Simulation summary

## a-SiO2 surface, OH coverage 4.1 nm⁻², reaction O-H* + (O)2SiH(NMe2)* → (O)3SiH* + HNMe2 (later ligand exchange; following O-H* + SiH(NMe2)3 → O-SiH(NMe2)2* + HNMe2 and then O-H* + O-SiH(NMe2)2* → (O)2SiH(NMe2)* + HNMe2; the grafted Si is bonded to two O of the surface), 1.45 nm² simulation cell
r2SCAN+rVV10 results
remark: may be largely strain; one patch of a glass that a learned potential made
Si–O distance for the bond formed in the reaction, in the product: 1.66 Å